Calculated properties

compound; symmetry; case; measured; method; remark; result
Nb4Pt; Fmmm; same cell size and shape as Nb4Ni; -; HSE06; -; density of states within about 0.2 eV of the Fermi level 0.802 states/eV per atom
Co2Zn2Ge; P-3m1; -; -; HSE06; -; bulk modulus 145 GPa
MgZnSSe; P-4m2; -; -; r2SCAN+D4; -; computed band gap 2.75 eV
ordered Ba0.5Sr0.25Ca0.25; Pmmm; -; -; PET-MAD-S 1.6 (machine-learned potential); -; volume 55.5 Å³/atom
Ta2NbWRu2; Cmmm; -; -; r2SCAN; -; "lattice constant a 4.464 Å; lattice constant b 13.56 Å; lattice constant c 3.187 Å; density 14.48 g/cm³; mean distance to the nearest neighbour 2.741 Å; shortest distance from Ta to its first shell of neighbours 2.740 Å"
BaZnAl3; I4mm; -; -; HSE06; -; energy of formation -0.28 eV/atom
SeS; P1; (010) plane strained biaxially by +1.5%; unstrained SeS (phase not stated): density 3.056 g/cm³ (273 K); HSE06+D3; -; "lattice constant a 4.671 Å; lattice constant b 4.604 Å; lattice constant c 9.373 Å; density 3.138 g/cm³; mean distance to the nearest neighbour 2.149 Å; shortest distance from S to its first shell of neighbours 2.034 Å"
CaScSe2; P4/mmm; -; -; LDA; -; volume 21.4 Å³/atom
Ir5Pt; P4/mmm; -; -; MS-B86bl; -; volume 14.1 Å³/atom
NaCdCl3; Pm-3m; -; -; LDA; -; lowest optical phonon at the zone centre (negative if imaginary) -95.62 cm⁻¹
HfRu2P2; I4/mmm; -; -; PET-MAD-S 1.6 (machine-learned potential); without LO-TO splitting; top optical phonon 547 cm-1
ordered V2Ge0.5Si0.5N; P-6m2; -; -; N12; -; volume 11.0 Å³/atom
Ta2PdSi2; Immm; -; -; MACE-MPA-0 (machine-learned potential); -; highest zone-centre vibration of the computed cell 491.9 cm⁻¹
LaNiSb; F-43m; -; -; PBEsol; -; bulk modulus 89 GPa
BeZnSn2As4; I-4; -; -; HSE12; -; volume 23.6 Å³/atom
Zr2ZnGa3; R-3m; -; -; PET-MAD-S 1.6 (machine-learned potential); -; "elastic constant C44 88.82 GPa; Poisson's ratio (Hill average) 0.183; longitudinal speed of sound in a polycrystal 5.346 km/s; transverse speed of sound in a polycrystal 3.331 km/s; elastic Debye temperature 427.4 K"